DFT results

1. monoclinic CoSbS4 (C2/m): r2SCAN+rVV10 lowest q = 0 optical phonon frequency ν_opt (minus sign if imaginary) 128.3 cm-1
2. hexagonal Ba2Ga3Si (P6/mmm): DFT (PBEsol) lowest q = 0 optical phonon frequency ν_opt (minus sign if imaginary) 62.16 cm-1